With DFT-LDA, we obtain for YLiS2O8 in Amm2 a density of 3.561 g/cm³, an average nearest-neighbour interatomic distance of 1.590 Å, a lattice parameter along the a axis of 6.554 Å, a cell length b of 6.709 Å, a unit-cell parameter c of 6.107 Å and a mean Li-site bond distance (CN = 2) of 2.195 Å.
With PBE+D3(BJ), we obtain for TaNbW2S8 in Pmm2 (+4.5% biaxial strain in the (010) plane, other dimensions held) (remark: doubtful) a DOS within ~0.4 eV of E_F of 0.397 states/eV per atom.
Calculations on Ge3N2 in R-3m with DFT (PBE) yield a density of 6.293 g/cm³, an average nearest-neighbour interatomic distance of 2.199 Å, a lattice parameter along the a axis of 2.980 Å, a unit-cell parameter c of 25.32 Å and a Ge-site bond distance averaged over the first neighbor shell of 2.237 Å.
With Stillinger-Weber (force field), we obtain for Cd2ZnSe3 in P3m1 a bulk modulus B of 58 GPa.
With DFT (PBE), we obtain for ordered Cd0.8Hg0.2Se0.4Te0.6 in Imm2 (biaxially strained by -0.5% in the (100) plane) a strain energy per atom of 0.303 meV/atom and a ⟨σ_∥⟩ (tension positive) of -0.302 GPa.
Calculations on ordered Hf0.5Ti0.5I4 in P2 (+0.5% axial strain in the [010] direction) with PBE+D3(BJ) yield a distance from I to its farthest first-shell neighbor of 2.989 Å and a mean ε_trans of -0.098 %.
Calculations on LaScAl2O6 in Imm2 (ε = +1.5% along [001], all other strain components zero) with PET-OMat-S (machine-learned potential) yield a strain energy per atom of 2.762 meV/atom and a σ_uniaxial (tensile > 0) of 5.470 GPa.
Calculations on Au2ZnSnS4 in I-4 with r2SCAN meta-GGA yield an E_form of -0.32 eV atom⁻¹.
Calculations on In4GaAlAs6 in P3m1 (biaxially strained by +1.6% in the (0001) plane) with SCAN yield a theoretical bandgap of 0.20 eV.
Calculations on Sn2HfGeN4 in Cm with HSE06@PBE yield a theoretical bandgap of 1.74 eV.
With r2SCAN+SOC, we obtain for ordered Ga0.6Al0.4P0.8As0.2 in R3m (remark: doubtful: it includes the strain energy of another functional's geometry) an E_form of -0.59 eV atom⁻¹.
With WC, we obtain for Sr2CrN3 in P-1 (at 3 GPa) a theoretical smallest direct gap of 0.713 eV.
Calculations on 14H-carborundum with HSE06@PBE yield a theoretical bandgap of 2.75 eV. Experiment gives SiC (α, P63mc) a band gap of 2.99 eV (300 K, indirect).
With DFT (PBE), we obtain for Mo3Fe3B in Fd-3m an E_form of -0.04 eV atom⁻¹.
With MACE-MPA-0 (machine-learned potential), we obtain for CuAu-I Ga0.5Al0.5As a G_H of 34.14 GPa and a Hill Young's modulus E_H of 88.73 GPa.
Calculations on RhIrAl2 in P4/mmm with PET-OMat-S (machine-learned potential) yield a softest optical mode frequency at q = 0 (negative if unstable) of 132.3 1/cm.
Calculations on hexagonal YFO in P6_3/mmc (FM) with r2SCAN meta-GGA yield a magnetic moment of 1.00 μB per atom.
With DFT (PBEsol), we obtain for SnSi2O6 in C2 (cell parameters taken from GeSi2O6) a theoretical bandgap of 3.31 eV.
With DFT (PBEsol), we obtain for PbGe2SiO8 in Cmmm a bulk modulus B of 209 GPa.
Calculations on PbF2 (plumbous fluoride) in Fm-3m with HSE06@PBE yield a theoretical smallest direct gap of 5.826 eV. In the lab, it shows a band gap of 5.0 eV (cubic).
With rigid-ion Morse (force field), we obtain for ordered Sn0.25Si0.75O2 in P2/m (+0.75% axial strain in the [001] direction) a strain energy per atom of 0.529 meV/atom and a σ_uniaxial (tensile > 0) of 2.451 GPa.
Calculations on CsTiICl2 in P4/mmm (-1.5% axial strain in the [100] direction) with DFT (PBEsol) yield a unit-cell parameter c of 5.692 Å, a density of 4.314 g/cm³, an average nearest-neighbour interatomic distance of 2.796 Å, a shortest Ti–X distance (X in the first shell) of 2.497 Å, a distance from Ti to its farthest first-shell neighbor of 2.846 Å and a mean ε_trans of 0.600 %.
With DFT (PBEsol), we obtain for a nanosheet of W2MoS6 (uniaxial strain of +0.8% in the sheet plane, transverse to the shortest primitive vector) a theoretical bandgap of 1.82 eV.
With DFT (PBE), we obtain for Fe2Co2PdNi3 in Pmm2 (shear strain of +3% between the [100] and [010] directions) a magnetic moment of 1.39 μB per atom.